Computed values

Q: What does HSE06 hybrid DFT give for tetragonal Hf3MoRu2 (P4/mmm) (remark: doubtful: it includes the strain energy of another functional's geometry)?
A: The energy of formation is -0.63 eV per atom.

Task: estimate the DFT (PBEsol) result for U2RuC2 (I4/mmm).
Answer: energy of formation -0.20 eV per atom

Task: estimate the MACE-MPA-0 (machine-learned potential) result for ZrIrCoZn (F-43m).
Answer: energy of formation -0.45 eV per atom

Task: estimate the r2SCAN meta-GGA result for Cu2SnS2Se (Cmc21).
Answer: energy of formation -0.40 eV per atom

Task: estimate the DFT-LDA result for BaRh2Ge2 (I4/mmm) (remark: doubtful: it includes the strain energy of another functional's geometry).
Answer: energy of formation -0.76 eV per atom

Q: What does r2SCAN meta-GGA give for orthorhombic Co2HfSiGe (Cmcm)?
A: The energy of formation is -0.52 eV per atom.

Task: estimate the PET-MAD-S 1.6 (machine-learned potential) result for monoclinic Zr3MoHf2Ta2C4N4 (C2/m).
Answer: energy of formation -1.26 eV per atom

Q: What does HSE06 hybrid DFT give for orthorhombic Pd3Cu3Au2 (Cmmm) (remark: doubtful: it includes the strain energy of another functional's geometry)?
A: The energy of formation is -0.18 eV per atom.

Task: estimate the HSE06 hybrid DFT result for tetragonal Ti4RuCoCu2 (P4mm) (remark: doubtful: it includes the strain energy of another functional's geometry).
Answer: energy of formation -0.21 eV per atom

Task: estimate the HSE06 hybrid DFT result for rhombohedral K3Au3As2 (R-3m).
Answer: energy of formation -0.54 eV per atom

Task: estimate the optB88-vdW result for triclinic Y6CoBr10 (P-1) (remark: doubtful: it includes the strain energy of another functional's geometry).
Answer: energy of formation -1.98 eV per atom

Task: estimate the PET-OMAD-S+D3(BJ) (machine-learned potential) result for Sn2SiN4 (Imma).
Answer: energy of formation -0.38 eV per atom

Q: What does PET-MAD-S 1.6+D3(BJ) (machine-learned potential) give for monoclinic Mo2SSe2Te (C2/m)?
A: The energy of formation is -0.70 eV per atom.

Q: What does PET-OMAD-S (machine-learned potential) give for orthorhombic Sn2HfZrS6 (Pmc21)?
A: The energy of formation is -1.17 eV per atom.

Q: What does r2SCAN meta-GGA give for Mg3Pd2Ag3 (P-62m)?
A: The energy of formation is -0.36 eV per atom.

Task: estimate the DFT-LDA result for a free-standing 2D crystal of orthorhombic AlOCl (Pca21) (1 layer) (remark: doubtful: it includes the strain energy of another functional's geometry).
Answer: energy of formation -2.58 eV per atom